DFT results

HSE06 gives Cs2ThCl4IBr (Cm) (remark: doubtful: it includes the strain energy of another functional's geometry) an excess enthalpy over a mechanical mixture of C2/m Cs2ThCl4Br2 and C2/m Cs2ThCl4I2 of 2.665 meV per atom.